Crystal	Space group	Theory	Result
hexagonal FeGeMn	-	r2SCAN meta-GGA	Ge 4p PDOS per atom integrated over occupied states 3.3; occupied Ge 4p band centre relative to EF -4.38 eV
As3CTe4Y8	R-3m, #166	r²SCAN+rVV10	mean net atomic charge of Y from Bader analysis 1.75 e; mean net atomic charge of C from Bader analysis -2.40 e; mean net atomic charge of As from Bader analysis -1.97 e; mean net atomic charge of Te from Bader analysis -1.41 e
BiCuO6Te	P42nm, #102	r²SCAN+U	mean Bader atomic volume of bismuth 14.8 Å³; mean Bader atomic volume of copper 9.3 Å³; mean Bader atomic volume of tellurium 8.9 Å³; mean Bader atomic volume of oxygen 13.0 Å³
Cl5Fr2Pd	P4/mmm, #123	r²SCAN+rVV10 shifted to the HSE06 gap	refractive index perpendicular to the c axis at 589 nm 1.93; nc(589 nm) 0.53
Fr3Ce(PO4)2	P-3m1	r²SCAN+U shifted to the HSE06 gap	refractive index perpendicular to the c axis at 589 nm 1.70; nc(589 nm) 1.68
BiPd2Sr2	C2/c, #15	r²SCAN+rVV10	Im ε_inter at ħω = 3 eV 8.9; Im ε_inter at ħω = 5 eV 5.5
Nb2RhSi2	C2/m, #12	r2SCAN meta-GGA	real dielectric function ε1(633 nm) 5.6; imaginary relative permittivity (2nk) at 633 nm 26
CaSc2Au4In	R-3m	r2SCAN meta-GGA	Im ε_inter at ħω = 3 eV 11; Im ε_inter at ħω = 5 eV 6.0